- Cu2MoSe4 (I-42m): rVV10 bulk modulus 30 GPa